Compound	Case	Functional	Copper–ammonia bond length [Å]	d$_{min}$(Cu–OH2) [Å]	Maximum Cu–O distance to coordinated water [Å]
[Cu(NH$_3$)(H$_2$O)$_2$]⁺ in aqueous solution	distorted T-shaped, singlet	B3LYP-D4/C-PCM with no outer waters	1.941	1.978	2.330